First-principles data

crystal	symmetry	system	method	remark	result
monoclinic Ca2Rh2Sb	C2/c	(100)-oriented surface, 14.4 Å film	PET-OMat-S (machine-learned potential)	-	surface energy 1.00 J/m2
tetragonal UPTe	I4/mmm	(100)-oriented surface, 4.0 Å film	SevenNet-l3i5 (machine-learned potential)	-	surface energy 0.79 J/m2
tetragonal Ag2InBS4	I-4	(100)-oriented surface, 13.9 Å film	GGA-PBEsol	-	electron affinity 3.82 eV
tetragonal LaIr2Ga2	P4/nmm	-	BLYP	-	average DOS within approximately ±0.2 eV of the Fermi level 0.462 states/eV per atom
monoclinic W2Pt4Ni3	C2/m	-	HISS+SOC	-	average DOS within approximately ±0.4 eV of the Fermi level 0.323 states/eV per atom
tetragonal Ca3Cu2	P4/mbm	platinum atom occupying a copper lattice site, 1 in 12	GGA-PBEsol	-	average DOS within approximately ±0.4 eV of the Fermi level 0.652 states/eV per atom
rhombohedral B4PAs2Sb	R3m	neutral arsenic-site vacancy (site 1 of 2), 32-atom cell	GGA-PBEsol	-	M_tot per cell 1 Bohr magnetons
Rh2ZnIn5	P42/m	(001) surface, 10.7 Å film	HSE03	-	electron work function 4.27 eV
orthorhombic Sr3InAlSi2	Imm2	(010)-oriented surface, 9.5 Å film	DFT-LDA	-	electron work function 2.22 eV
Zr2Nb2CN	P4mm	neutral C-on-N antisite, 24-atom cell, from the pure elements	BEEF-vdW	doubtful: it includes the strain energy of another functional's geometry	ΔEf 0.74 eV
alpha-Bi2SeO5	-	neutral selenium-site vacancy, 32-atom cell	HSE06@PBE	-	theoretical gap between the highest occupied and lowest unoccupied levels 1.948 eV
tetragonal LaCoGe3	I4mm	-	HSE	-	average DOS within approximately ±0.4 eV of the Fermi level 0.278 states/eV per atom
tetragonal PuIr2Si2	P4/nmm	(100)-oriented surface, 8.2 Å film	r²SCAN	not the ground state	average DOS within approximately ±0.2 eV of the Fermi level 0.792 states/eV per atom; spin polarization near the Fermi level 45.27 %; largest local spin magnetic moment μ_spin 5.020 Bohr magnetons
tetragonal Cs2Cd2Br5Cl	I4/mmm	-	r²SCAN	-	excess enthalpy over a mechanical mixture of Pm-3m CsCdCl3 and Pm-3m CsCdBr3 3.346 meV per atom
trigonal Sc2In3AlN6	P31m	-	r²SCAN	-	theoretical widest DOS gap near the Fermi level EF 1.829 eV; theoretical gap between the highest occupied and lowest unoccupied levels 1.829 eV
TiOsRuSi	F-43m	-	WC	doubtful: it includes the strain energy of another functional's geometry	excess enthalpy over a mechanical mixture of Fm-3m TiRu2Si and Fm-3m TiOs2Si -1.212 meV per atom
orthorhombic Zr2TiGeO8	Imm2	-	HSE	-	theoretical widest DOS gap near the Fermi level EF 3.761 eV; theoretical gap between the highest occupied and lowest unoccupied levels 3.761 eV
monoclinic NiS6F2	C2/m	cobalt atom occupying a nickel lattice site, 1 in 4	rVV10	not the ground state	unit-cell edge length a 8.441 Å; b-axis lattice constant 10.79 Å; length of lattice vector c 3.539 Å; mean distance between the dopant and its 6 nearest neighbours 2.253 Å; ΔV_atom/V_atom 0.279 %
Ba2Co3O5	Immm	-	GGA-PBEsol	-	density ρ 6.757 g/cm^3; average nearest-neighbor distance 2.073 Å; unit-cell edge length a 3.835 Å; b-axis lattice constant 3.882 Å; length of lattice vector c 17.55 Å; mean separation ⟨d⟩ between barium and its 8 closest neighbors 2.822 Å
monoclinic VNi2Te3	P21/m	neutral nickel-site vacancy (8-fold site), 24-atom cell	DFT-LDA	-	average DOS within approximately ±0.4 eV of the Fermi level 0.721 states/eV per atom
trigonal Mn2GeI6	P-31m	two-dimensional crystal, 1 layer	HSE	not the ground state	electron affinity 2.80 eV
tetragonal Ba5O4	I4/m	-	GGA-PBEsol	-	mean atomic volume 23.4 Å³/atom
B19 MoRh	Pmma	(100) surface, 13.1 Å film	PET-OMat-S (machine-learned potential)	-	surface energy 2.20 J/m2
tetragonal YMn2B2	I4/mmm	(100)-oriented surface, 5.1 Å film	HSE	-	theoretical VBM–CBM gap 0.00 eV
monoclinic ZrTiSe2Te2	Pm	-	HSE06+D3(BJ)	-	theoretical VBM–CBM gap 0.00 eV
monoclinic SrAuSbSe3	P21/m	neutral gold-site vacancy, 24-atom cell, from the pure elements	HSE	doubtful: it includes the strain energy of another functional's geometry	ΔEf 0.38 eV
tetragonal HfZr3N4	P4/mmm	oxygen atom occupying a nitrogen lattice site (next to 6 Zr), 1 in 16	GAM	doubtful: it includes the strain energy of another functional's geometry	energy of substitution -1.65 eV
monoclinic Zr2Ta3Si4	P21/c	(010)-oriented surface, 13.6 Å film	GGA-PBEsol	-	average DOS within approximately ±0.2 eV of the Fermi level 0.486 states/eV per atom
tetragonal LaZnGa3	I4mm	neutral gallium-on-zinc antisite defect, 25-atom cell, from the pure elements	PET-MAD-S 1.6 (machine-learned potential)	-	ΔEf 0.01 eV
Cu2GaAlS2Se2	C2	-	r²SCAN	-	unit-cell edge length a 7.704 Å; b-axis lattice constant 10.79 Å; length of lattice vector c 5.437 Å; conventional unit-cell parameter β 134.9 deg
rhombohedral Ti3Cu3S8	R-3m	-	r²SCAN	-	unit-cell edge length a 7.010 Å; length of lattice vector c 17.45 Å
tetragonal HfPd2Si2	I4/mmm	neutral palladium-on-hafnium antisite defect, 25-atom cell, from the pure elements	PET-OMAD-S (machine-learned potential)	-	ΔEf 2.27 eV